Q: What does r²SCANh give for lutetium borate in P2$_{1}$/m?
A: The net magnetic moment is 0.00 μB per atom.

Q: What does r2SCAN give for KNaNi$_{2}$F$_{6}$ in Pmn2$_{1}$?
A: The net magnetic moment is 0.00 μB per atom.

Task: estimate the PBE result for Mo$_{4}$CoB$_{3}$ in I4/mcm.
Answer: net magnetic moment 0.00 μB per atom

Task: estimate the rev-vdW-DF2 result for TlSbO$_{2}$ in P4mm.
Answer: net magnetic moment 0.00 μB per atom

Task: estimate the r2SCAN result for defect chalcopyrite cadmium gallium telluride.
Answer: net magnetic moment 0.00 μB per atom

Q: What does r2SCAN give for orthorhombic IrBi₂ in Pnnm, no. 58?
A: The net magnetic moment is 0.00 μB per atom.

Task: estimate the r2SCAN result for Ba2RhN2 in I4/mmm.
Answer: net magnetic moment 0.20 μB per atom

Task: estimate the r2SCAN result for Ag$_{2}$Nb$_{4}$O$_{11}$ in P$\bar{1}$.
Answer: net magnetic moment 0.00 μB per atom

Task: estimate the r²SCAN+rVV10 result for LuYCl6 in Amm2.
Answer: net magnetic moment 0.00 μB per atom

Task: estimate the r²SCAN+rVV10 result for AgTaCl$_{7}$ in P2$_{1}$/m (remark: the magnetic order is undecided).
Answer: net magnetic moment 0.11 μB per atom

Task: estimate the r2SCAN result for LaInGa in P6$_{3}$/mmc.
Answer: net magnetic moment 0.00 μB per atom

Task: estimate the r2SCAN result for KTaS$_{3}$ in Cmc2$_{1}$.
Answer: net magnetic moment 0.00 μB per atom

Task: estimate the HSEsol result for TlCaBr3 in Cmcm.
Answer: net magnetic moment 0.00 μB per atom

Task: estimate the PBE result for Ca$_{3}$PtO in Pm$\bar{3}$m.
Answer: net magnetic moment 0.00 μB per atom

Q: What does r2SCAN give for LiCrVF$_{6}$ in R3?
A: The net magnetic moment is 0.67 μB per atom.

Q: What does r2SCAN give for HgIr$_{2}$O$_{4}$ in Fd$\bar{3}$m?
A: The net magnetic moment is 0.00 μB per atom.

Q: What does PBE give for Na$_{4}$VO$_{4}$F in Cc?
A: The net magnetic moment is 0.00 μB per atom.

Task: estimate the r2SCAN result for Li$_{2}$FeCrO$_{4}$ in P$\bar{4}$m2.
Answer: net magnetic moment 0.00 μB per atom

Task: estimate the r2SCAN result for CaPr$_{2}$O$_{4}$ in Pbam (remark: 4f moments left out).
Answer: net magnetic moment 0.00 μB per atom

Task: estimate the r²SCAN+rVV10 result for simple hexagonal phosphorus.
Answer: net magnetic moment 0.00 μB per atom

Task: estimate the r2SCAN result for B20 rhodium silicide in P2$_{1}$3.
Answer: net magnetic moment 0.00 μB per atom

Task: estimate the r²SCAN+rVV10 result for Y2TcS4 in Cmc21 (remark: the magnetic order is undecided).
Answer: net magnetic moment 0.00 μB per atom

Task: estimate the r2SCAN result for LiAgCr2S4 in Cm.
Answer: net magnetic moment 0.75 μB per atom

Q: What does r2SCAN give for CuAsF$_{5}$ in P2$_{1}$?
A: The net magnetic moment is 0.00 μB per atom.

Task: estimate the r2SCAN result for Ba2LuCuO4 in P4/mmm.
Answer: net magnetic moment 0.00 μB per atom

Task: estimate the r2SCAN result for CeFeSi in I4$_{1}$md.
Answer: net magnetic moment 0.50 μB per atom

Q: What does PBE give for YCo$_{2}$B$_{6}$ in Immm?
A: The net magnetic moment is 0.00 μB per atom.

Q: What does r2SCAN give for Ca$_{3}$Sc$_{2}$C$_{7}$ in I4/mmm?
A: The net magnetic moment is 0.00 μB per atom.

Q: What does PBE give for CsYMgTe3 in Cmcm?
A: The net magnetic moment is 0.00 μB per atom.

Q: What does PBE give for K$_{2}$NiTe$_{2}$ in Immm?
A: The net magnetic moment is 0.00 μB per atom.

Task: estimate the r²SCAN+U+rVV10 result for cubic CsFeO$_{2}$.
Answer: net magnetic moment 0.00 μB per atom

Q: What does r²SCAN+U give for BeFe(BF$_{4}$)F$_{3}$ in P1 (remark: the magnetic order is undecided)?
A: The net magnetic moment is 0.40 μB per atom.